Simulation summary

compound  symmetry  system  functional  remark  result
hafnium zirconate (HfZrO₄)  Pc  Fe substituting for Hf, polar orthorhombic phase, Hf and Zr in alternate (001) planes, charge 0, spin 3, about C1 symmetry, nucleus: O with 1 Fe at 2.07 Å, 1 Hf at 2.11 Å and 2 Zr at 2.13 to 2.25 Å, 2.07 Å from the atom with the most spin  DD-PBE0 on HSE06 geometries  a lower, rearranged state exists  ¹⁷O A_iso -8.69 MHz; ¹⁷O dipolar hyperfine coupling T (A∥ = a_iso + 2T) -2.86 MHz; ¹⁷O nuclear quadrupole coupling e²Qq/h -0.90 MHz; N↑ − N↓ in the atom's Voronoi cell 0.106 electrons
α-Al2O3  R-3c  C on Al's site next to interstitial O, charge +2, spin 1/2, about C1 symmetry, nucleus: O with 3 Al at 1.86 to 1.93 Å and 1 O at 2.08 Å, with the most spin  HSE06  -  ¹⁷O A_iso -66.0 MHz; ¹⁷O dipolar hyperfine coupling T (A∥ = a_iso + 2T) -123 MHz; ¹⁷O nuclear quadrupole coupling e²Qq/h -12.0 MHz; ηQ 0.24; N↑ − N↓ in the atom's Voronoi cell 0.756 electrons; s-orbital spin population in the atom's PAW sphere 0.013 electrons
bixbyite diindium trioxide  -  vacancy–Ti complex (V_In–Ti_In), charge -1, spin 1/2, on the In site with 6 O at a mean 2.18 Å and the In site with 6 O at a mean 2.19 Å, about C1 symmetry, nucleus: O with 3 In at 2.11 to 2.12 Å, 3.04 Å from the atom with the most spin  PBEsol on HSE06 geometries  this charge is never the stable one  ¹⁷O A_iso -10.5 MHz; ¹⁷O dipolar hyperfine coupling T (A∥ = a_iso + 2T) -18.9 MHz; ¹⁷O nuclear quadrupole coupling e²Qq/h 1.67 MHz; N↑ − N↓ in the atom's Voronoi cell 0.127 electrons
low quartz (silicon(IV) oxide)  -  Mg substituting for Si, charge -1, spin 1/2, about C1 symmetry, nucleus: O with 1 Si at 1.65 Å and 1 Mg at 2.01 Å, with the most spin  PBEsol on HSE06 geometries  HSE06, which gave the structure, may spread the hole too far  ¹⁷O A_iso -16.9 MHz; ¹⁷O dipolar hyperfine coupling T (A∥ = a_iso + 2T) -73.8 MHz; ¹⁷O nuclear quadrupole coupling e²Qq/h -7.22 MHz; N↑ − N↓ in the atom's Voronoi cell 0.503 electrons
β-trisilicon tetranitride  -  O–Mg complex (O_N–Mg_Si), charge +1, spin 1, on the N site with 3 Si at a mean 1.74 Å, about C1 symmetry, nucleus: O with 2 Si at 1.68 to 1.71 Å and 1 Mg at 1.94 Å, part of the defect, 3.24 Å from the atom with the most spin  HSE06  -  ¹⁷O A_iso 0.69 MHz; ¹⁷O dipolar hyperfine coupling T (A∥ = a_iso + 2T) -0.19 MHz; ¹⁷O nuclear quadrupole coupling e²Qq/h -5.25 MHz; ηQ 0.53; N↑ − N↓ in the atom's Voronoi cell 0.001 electrons; PAW-sphere p spin population of the atom 0.001 electrons
HfO2  Pca21  F on O's site, charge 0, spin 1/2, on the O site with 3 Hf at a mean 2.10 Å, about C1 symmetry, nucleus: O with 4 Hf at 2.12 to 2.21 Å, 2.14 Å from the atom with the most spin  HSE06  this charge is never the stable one; the electron may be partly the host's own  ¹⁷O A_iso -9.69 MHz; ¹⁷O dipolar hyperfine coupling T (A∥ = a_iso + 2T) -7.33 MHz; ¹⁷O nuclear quadrupole coupling e²Qq/h 0.81 MHz; ηQ 0.89; N↑ − N↓ in the atom's Voronoi cell 0.095 electrons; s-orbital spin population in the atom's PAW sphere 0.001 electrons
β-gallium sesquioxide  -  Cu substituting for Ga, charge 0, spin 1, on the Ga site with 6 O at a mean 2.00 Å, about Cs symmetry, nucleus: O with 2 Ga at 1.83 Å and 1 Cu at 1.94 Å, 1.94 Å from the atom with the most spin  PBEsol on HSE06 geometries  -  ¹⁷O A_iso -37.8 MHz; ¹⁷O dipolar hyperfine coupling T (A∥ = a_iso + 2T) -9.73 MHz; ¹⁷O nuclear quadrupole coupling e²Qq/h 7.56 MHz; N↑ − N↓ in the atom's Voronoi cell 0.118 electrons
zinc monoxide (ZnO)  -  vacancy–Si complex (V_Zn–Si_Zn), charge +2, spin 1, about Cs symmetry, nucleus: O with 3 Zn at 1.88 to 1.92 Å, 3.44 Å from the atom with the most spin  PBEsol on HSE06 geometries  -  ¹⁷O A_iso -4.57 MHz; ¹⁷O dipolar hyperfine coupling T (A∥ = a_iso + 2T) -8.17 MHz; ¹⁷O nuclear quadrupole coupling e²Qq/h 1.67 MHz; N↑ − N↓ in the atom's Voronoi cell 0.118 electrons
tetragonal rutile tin(IV) oxide  -  C substituting for O, charge -1, spin 1/2, about C2v symmetry, nucleus: O with 3 Sn at 1.99 to 2.12 Å, 2.72 Å from the atom with the most spin  DD-PBE0 on HSE06 geometries  -  ¹⁷O A_iso 7.29 MHz; ¹⁷O dipolar hyperfine coupling T (A∥ = a_iso + 2T) -1.38 MHz; ¹⁷O nuclear quadrupole coupling e²Qq/h 5.81 MHz; N↑ − N↓ in the atom's Voronoi cell 0.002 electrons
disilicon dinitride oxide (Si₂N₂O)  Cmc2₁  interstitial H atom, charge 0, spin 1/2, about Cs symmetry, nucleus: O with 2 Si at 1.62 to 1.63 Å, 2.81 Å from the atom with the most spin  HSE06  this charge is never the stable one  ¹⁷O A_iso -0.38 MHz; ¹⁷O dipolar hyperfine coupling T (A∥ = a_iso + 2T) -1.07 MHz; ¹⁷O nuclear quadrupole coupling e²Qq/h -5.41 MHz; ηQ 0.09; N↑ − N↓ in the atom's Voronoi cell 0.005 electrons; PAW-sphere p spin population of the atom 0.003 electrons
rutile (titanium(IV) oxide)  -  Ga substituting for Ti, charge 0, spin 1/2, about C1 symmetry, nucleus: O with 1 Ga at 2.04 Å and 2 Ti at 2.14 Å, with the most spin  PBEsol on HSE06 geometries  -  ¹⁷O A_iso -20.7 MHz; ¹⁷O dipolar hyperfine coupling T (A∥ = a_iso + 2T) -77.0 MHz; ¹⁷O nuclear quadrupole coupling e²Qq/h -6.33 MHz; N↑ − N↓ in the atom's Voronoi cell 0.535 electrons
baddeleyite (zirconium(IV) oxide)  -  La substituting for Zr, charge +2, spin 3/2, about C1 symmetry, nucleus: O with 3 Zr at 2.14 to 2.20 Å, 1 La at 2.38 Å and 1 O at 2.39 Å, 2.39 Å from the atom with the most spin  DD-PBE0 on HSE06 geometries  a lower, rearranged state exists  ¹⁷O A_iso -2.26 MHz; ¹⁷O dipolar hyperfine coupling T (A∥ = a_iso + 2T) -3.73 MHz; N↑ − N↓ in the atom's Voronoi cell 0.062 electrons
indium gallium zinc oxide (InGaZnO₄)  P2/m  vacancy–Hf complex (V_Ga–Hf_In), Ga and Zn ordered in rows, charge -1, spin 1/2, on the In site with 6 O at a mean 2.19 Å, about C1 symmetry, nucleus: O with 2 Ga at 1.90 to 1.91 Å and 1 Zn at 1.99 Å, 2.61 Å from the atom with the most spin  PBEsol on HSE06 geometries  -  ¹⁷O A_iso -1.29 MHz; ¹⁷O dipolar hyperfine coupling T (A∥ = a_iso + 2T) -6.63 MHz; ¹⁷O nuclear quadrupole coupling e²Qq/h 4.64 MHz; N↑ − N↓ in the atom's Voronoi cell 0.038 electrons
α-quartz GeO2  P3121  F on O's site, charge 0, spin 1/2, about C1 symmetry, nucleus: O with 2 Ge at 1.75 Å, 3.33 Å from the atom with the most spin  DD-PBE0 on HSE06 geometries  this charge is never the stable one  ¹⁷O A_iso -9.82 MHz; ¹⁷O dipolar hyperfine coupling T (A∥ = a_iso + 2T) -0.78 MHz; ¹⁷O nuclear quadrupole coupling e²Qq/h -7.70 MHz; N↑ − N↓ in the atom's Voronoi cell 0.012 electrons
zircon-type hafnium(IV) silicate  -  H–H complex (Hᵢ–Hᵢ), charge -1, spin 1/2, about C2 symmetry, nucleus: O with 1 Si at 1.74 Å and 2 Hf at 2.10 to 2.11 Å, 2.1 Å from the atom with the most spin, mean of 2 alike  HSE06  this charge is never the stable one  ¹⁷O A_iso 2.21 MHz; ¹⁷O dipolar hyperfine coupling T (A∥ = a_iso + 2T) -5.53 MHz; ¹⁷O nuclear quadrupole coupling e²Qq/h 2.86 MHz; ηQ 0.63; N↑ − N↓ in the atom's Voronoi cell 0.029 electrons; PAW-sphere p spin population of the atom 0.021 electrons
tetragonal strontium titanium trioxide  -  Ti monovacancy, charge -1, spin 1/2, about C1 symmetry, nucleus: O with 1 O at 1.32 Å, 1 Ti at 2.39 Å and 4 Sr at 2.74 to 2.84 Å, 1.32 Å from the atom with the most spin  r2SCAN on HSE06 geometries  this charge is never the stable one; the state is in doubt; some of the distortion may be the host's own; in a test radical the isotropic part was over 25% off the all-electron value  ¹⁷O A_iso -61.1 MHz; ¹⁷O dipolar hyperfine coupling T (A∥ = a_iso + 2T) -74.4 MHz